We ran DFT (r2SCAN) on pseudowollastonite-type barium metagermanate and found that its highest phonon frequency ω$_{max}$ is 869 cm⁻¹, its phonon band centre is 331 cm⁻¹, its Debye temperature from the mean phonon frequency is 635 K, its largest phonon DOS gap is 214 cm⁻¹, its phonon zero-point energy E$_{ZP}$ is 61.6 meV per atom and its specific heat c$_{v}$ at 298 K is 0.379 J/(g K). We ran r2SCAN+rVV10 on ScSbTe$_{3}$ [Pnma] (absolute temperature 300 K) and found that its lattice thermal conductivity along the a axis is 0.77 W/m·K, its lattice thermal conductivity along the b axis is 2.1 W/m·K and its lattice thermal conductivity along the c axis is 0.44 W/m·K. When Cr3(PO4)2 [P21/c] (at 600 K) is calculated with r2SCAN+U, the lattice thermal conductivity along the a axis is 2.8 W/m·K, the lattice thermal conductivity along the b axis is 2.9 W/m·K and the lattice thermal conductivity along the c axis is 3.3 W/m·K. We ran DFT (r2SCAN) on BaFeN$_{2}$ [Cmce] (remark: without LO-TO splitting) and found that its ω$_{max}$(Γ) is 781 cm⁻¹.